At the DFT-PBEsol level, an Ir(Ru) center (site 1 of 2) in Ru-Co-Ni-Al compound Ru2CoNiAl4 (P4/mmm, #123) (on 1 of 8 sublattice sites) shows an electronic DOS in a window of about ±0.4 eV centered on the Fermi energy of 0.271 states/eV per atom.
According to DFT-r2SCAN, Ti5MnRh6 (P2/m) has an electronic DOS in a window of about ±0.4 eV centered on the Fermi energy of 0.838 states/eV per atom, a near-E_F spin polarization of -8.73 % and a highest spin magnetic moment among all atomic sites of 4.110 Bohr magnetons.
At the DFT-r2SCAN level, a neutral V(Y) center in Y-Rh compound YRh7 (Fm-3m, #225) (32-site supercell) shows an electronic DOS in a window of about ±0.4 eV centered on the Fermi energy of 1.094 states/eV per atom.
According to DFT-HSE06, a neutral V(Ta) center (next to 4 Ta and 4 Ti) in Ti-Ta compound TiTa3 (P4/mmm, #123) (32-site supercell) has an electronic DOS in a window of about ±0.4 eV centered on the Fermi energy of 1.138 states/eV per atom.
At the DFT-r2SCAN level, a neutral V(Ag) center in Ba-Pt-Ag compound Ba4PtAg2 (P-1, #2) (35-site supercell) shows an electronic DOS in a window of about ±0.4 eV centered on the Fermi energy of 0.618 states/eV per atom.
According to r2SCAN+SOC, an Al(Ga) center (4-fold site) in Ba-Au-Ga compound BaAu2Ga2 (P4/nmm, #129) (on 1 of 16 sublattice sites) has an electronic DOS in a window of about ±0.4 eV centered on the Fermi energy of 0.511 states/eV per atom.
At the DFT-PBEsol level, TiMo2Si3Ge3 (C2, #5) shows an electronic DOS in a window of about ±0.4 eV centered on the Fermi energy of 0.380 states/eV per atom and an alloy formation enthalpy from the C222 parent compounds TiMo2Ge6 and TiMo2Si6 of 26.27 meV per atom.
According to DFT-r2SCAN, a Nb(Si) center in dizirconium silicide (I4/mcm, #140) (on 1 of 8 sublattice sites) has an electronic DOS in a window of about ±0.4 eV centered on the Fermi energy of 0.682 states/eV per atom.
According to optB88-vdW, a Hf(Ti) center (site 2 of 3) in Ti-Pt compound Ti4Pt3 (R-3, #148) (on 1 of 16 sublattice sites) has an electronic DOS in a window of about ±0.4 eV centered on the Fermi energy of 1.101 states/eV per atom.
At the DFT-r2SCAN level, Ge substituting for Sn (site 4 of 5) in AuCu6Sn5 (Pm) (1 in 10) shows an electronic DOS in a window of about ±0.4 eV centered on the Fermi energy of 0.310 states/eV per atom.
At the r2SCAN+SOC level, a neutral V(N) center (next to 1 Hf and 5 Ti) in hafnium titanium niobium nitride (HfTi4NbN6) (Pm, #6) (24-site supercell) shows an electronic DOS in a window of about ±0.4 eV centered on the Fermi energy of 0.393 states/eV per atom.
According to SCAN, Ga2B4AsSb5 (Pmm2, #25) has an electronic DOS in a window of about ±0.4 eV centered on the Fermi energy of 0.045 states/eV per atom.
According to r2SCAN+rVV10, a neutral Ni(i) center in nickel zinc arsenide (NiZnAs) (P4/nmm, #129) (24-site supercell) has an electronic DOS in a window of about ±0.4 eV centered on the Fermi energy of 0.437 states/eV per atom.
According to DFT-PBEsol, a neutral B(i) center in scandium hafnium nitride (ScHfN2) (P63/mmc, #194) (32-site supercell) has an electronic DOS in a window of about ±0.4 eV centered on the Fermi energy of 0.235 states/eV per atom.
At the DFT (LDA) level, the V-Rh-Al compound V2Rh9Al (P4/mmm, #123) shows an electronic DOS in a window of about ±0.4 eV centered on the Fermi energy of 0.842 states/eV per atom.
According to HSE12s, a neutral Si(i) center in zirconium titanium copper silicide (ZrTiCu2Si4) (P4mm, #99) (32-site supercell) has an electronic DOS in a window of about ±0.4 eV centered on the Fermi energy of 0.178 states/eV per atom.
At the DFT-r2SCAN level, a Cl(O) center in corundum-type vanadium(III) oxide (on 1 of 24 sublattice sites) (remark: doubtful: the cells may be in different spin or electronic states, so their differences needn't come from the stated change) shows an electronic DOS in a window of about ±0.4 eV centered on the Fermi energy of 0.488 states/eV per atom, a near-E_F spin polarization of 59.87 % and a net μ_spin per cell of 23.04 Bohr magnetons.
At the OFR2 level, Y2ZrP3 (I4/mmm) (remark: doubtful: the average over energy may be far from the value at the Fermi level itself, and can even change the other way) shows an electronic DOS in a window of about ±0.4 eV centered on the Fermi energy of 0.289 states/eV per atom.
According to DFT-PBEsol, a Pb(V) center in L12 VCo3 (on 1 of 8 sublattice sites) has an electronic DOS in a window of about ±0.4 eV centered on the Fermi energy of 1.135 states/eV per atom.
According to vdW-DF-cx+U, CrB-type nickel monoboride has an electronic DOS in a window of about ±0.4 eV centered on the Fermi energy of 0.262 states/eV per atom.
According to DFT (LDA), SrCo6S8 (R-3) (remark: doubtful: the average over energy may be far from the value at the Fermi level itself, and can even change the other way) has an electronic DOS in a window of about ±0.4 eV centered on the Fermi energy of 0.653 states/eV per atom.
At the BEEF-vdW level, a neutral V(Te) center in nickel copper telluride (NiCuTe) (F-43m, #216) (24-site supercell) shows an electronic DOS in a window of about ±0.4 eV centered on the Fermi energy of 0.551 states/eV per atom.
According to DFT-HSE06, a neutral Y(i) center in yttrium zirconium oxide (Y3ZrO) (Pm-3m, #221) (40-site supercell) has an electronic DOS in a window of about ±0.4 eV centered on the Fermi energy of 0.865 states/eV per atom.
At the HISS level, La2Ni3PtSi3Ge (P-4m2, #115) shows an electronic DOS in a window of about ±0.4 eV centered on the Fermi energy of 0.391 states/eV per atom and an alloy formation enthalpy from the P-4m2 parent compounds La2Ni3PtGe4 and La2Ni3PtSi4 of 3.595 meV per atom.
At the DFT-PBEsol level, Nb2Sn3 (Cmce) shows an electronic DOS in a window of about ±0.4 eV centered on the Fermi energy of 0.573 states/eV per atom, a VRH shear modulus G of 54.59 GPa, a Hill-averaged Young's modulus of 142.8 GPa, an isotropic Poisson ratio (VRH) of 0.308, a speed of sound (longitudinal, polycrystalline) of 4.778 km/s and a shear sound speed (polycrystalline) of 2.519 km/s.
At the HISS level, a Mn(Rh) center in Ti-Rh-Pt-Zn compound TiRhPtZn (I-4m2, #119) (20% Mn substitution) shows an electronic DOS in a window of about ±0.4 eV centered on the Fermi energy of 0.268 states/eV per atom, a near-E_F spin polarization of -0.33 %, a net μ_spin per cell of 3.027 Bohr magnetons and a highest spin magnetic moment among all atomic sites of 4.292 Bohr magnetons.
At the DFT-HSE06 level, a neutral Si(Co) center in lanthanum iridium cobalt silicide (LaIrCoSi2) (I-4m2, #119) (25-site supercell) shows an electronic DOS in a window of about ±0.4 eV centered on the Fermi energy of 0.303 states/eV per atom.
According to DFT-r2SCAN, a neutral Y-on-Hf antisite in YHfGe (P4/nmm) (24-atom cell) has an electronic DOS in a window of about ±0.4 eV centered on the Fermi energy of 0.694 states/eV per atom.
According to PBEsol+SOC, a Mn(Mg) center (next to 4 In and 8 Mg) in Mg-In-Al compound Mg6InAl (P4/mmm, #123) (on 1 of 24 sublattice sites) has an electronic DOS in a window of about ±0.4 eV centered on the Fermi energy of 0.438 states/eV per atom, a highest spin magnetic moment among all atomic sites of 3.597 Bohr magnetons and a maximum absolute site-resolved orbital moment m_orb of 0.021 Bohr magnetons.
According to DFT-HSE06, a neutral Pd(Ir) center in Ir-Pd compound IrPd3 (I4/mmm, #139) (32-site supercell) has an electronic DOS in a window of about ±0.4 eV centered on the Fermi energy of 0.893 states/eV per atom.
According to DFT-HSE06, a Sb(Ni) center in Cr3Si-type V3Ni (on 1 of 8 sublattice sites) has an electronic DOS in a window of about ±0.4 eV centered on the Fermi energy of 0.699 states/eV per atom.
According to vdW-DF3-opt2, Sc2SbTe (P4/mmm, #123) (remark: doubtful) has an electronic DOS in a window of about ±0.4 eV centered on the Fermi energy of 0.531 states/eV per atom.